Within HSE06, Zn substituting for Ga (10-fold site) in YRuGa3 [Pm-3m] (1 in 18) is found to have an energy of substitution of 0.56 eV.